Computed values

formula  symmetry  system  observed  functional  calculated smallest direct gap [eV]
Sn2CGe  R3m  (11-20)-oriented surface, t_film = 3.9 Å  -  PBE  0.622
In2BrI  Amm2  -  -  HSE06@PBE  1.642
Ga2InN3  P-3m1  -  -  r²SCAN  1.861
LiGaO2  I41/amd  (001) surface, 4.3 Å film  bulk LiGaO2 (Pna21): band gap = 5.2 eV  r²SCAN  1.897